Pd(111) on MgTiO3(0001) (ilmenite structure); r2SCAN+rVV10 with HSE06 band edges; electron barrier 2.77 eV
GaN with a B0.9Ga0.1O1.5 overlayer; r2SCAN with hybrid band edges (remark: a learned potential made the glass; this method failed a lab check: barrier for electrons); electron barrier 4.288 eV
ZnSe (001) contacted by TiAl3; r2SCAN with HSE06 band edges (remark: this method failed its lab check); electron barrier 0.84 eV; hole barrier 1.45 eV
GaN with a Si0.5Zr0.5O1.45N0.36 overlayer; r2SCAN with hybrid band edges (remark: a learned potential made the glass; this method failed a lab check: barrier for electrons); electron barrier 2.145 eV